DFT results

According to r²SCAN shifted to the HSE06 gap, InPS4 in I-4, #82 has a refractive index at 589 nm (across c) of 2.43 and a refractive index at 589 nm (along c) of 2.38. As measured, it has a refractive index of 2.3963 (at 546 nm, in the basal plane) and a refractive index of 2.4518 (at 577 nm, along c).